Computed values

BaRe2O8·H2O (P-1) was studied in r2SCAN, where its average QTAIM atomic volume of Ba equals 24.1 Å^3, its average QTAIM atomic volume of Re equals 11.5 Å^3, its average QTAIM atomic volume of O equals 17.5 Å^3 and its average QTAIM atomic volume of H equals 2.1 Å^3.